Simulation summary

r2SCAN+rVV10 predicts that a bilayer of α-In2Se3-type In2Te3 (fourfold side down) with its upper layer shifted 7/12 of the cell's long diagonal from AbBcA AcCbA stacking (sites lettered from the bottom, anions in capitals, AbBcA BaAcB is at 1/3) (remark: not checked against measurements; rough, as the gap is nearly or fully closed; a layer's own planes slip at some shifts, so it may keep its form only by symmetry) has a relative energy with respect to AbBcA BaAcB stacking of 12.36 meV per unit cell, a van der Waals gap (distance between facing atomic planes) of 3.372 Å and a Δφ (electrostatic potential in vacuum, above minus below) of -1855.9 mV.